DFT results

BrCl3KNa2Tl [No. 6], biaxially strained by +3% in the (001) plane by CAM-B3LYP (remark: without LO-TO splitting) => highest zone-center phonon frequency 157 cm⁻¹
Al4CoPt3 [No. 146] by PET-OMat-S (machine-learned potential) (remark: without LO-TO splitting) => highest zone-center phonon frequency 360 cm⁻¹
InNi3Sn2 [No. 191], biaxially strained by +1.5% in the (0001) plane by HSE06 (remark: without LO-TO splitting) => highest zone-center phonon frequency 249 cm⁻¹
BN3Zr4 [No. 221] by HSE06 (remark: without LO-TO splitting) => highest zone-center phonon frequency 586 cm⁻¹
Ba2CaS3 [No. 71] by MACE-MPA-0 (machine-learned potential) (remark: without LO-TO splitting) => highest zone-center phonon frequency 213 cm⁻¹
Zn3STe2 [Imm2] by PBEsol (remark: without LO-TO splitting) => highest zone-center phonon frequency 302 cm⁻¹
Ti4FeNi [P4/mmm] by r2SCAN (remark: without LO-TO splitting) => highest zone-center phonon frequency 343 cm⁻¹
SrScIr4 [F-43m], on the lattice of SrYIr4 by PBEsol (remark: without LO-TO splitting) => highest zone-center phonon frequency 208 cm⁻¹
HfSnPtSe6 [R3], at 1.5 GPa by HSE06+D3(BJ) (remark: without LO-TO splitting) => highest zone-center phonon frequency 244 cm⁻¹
Ba3Lu2O6 [No. 139] by r2SCAN (remark: without LO-TO splitting) => highest zone-center phonon frequency 579 cm⁻¹
CsPSSe2 [No. 71], uniaxial strain ε = +1.6% along [100] by PBEsol (remark: without LO-TO splitting) => highest zone-center phonon frequency 508 cm⁻¹
Br4CaCl2Li2Mg [No. 1], uniaxial strain ∥ [010]: +2%, transverse dimensions constant by r2SCAN (remark: without LO-TO splitting) => highest zone-center phonon frequency 287 cm⁻¹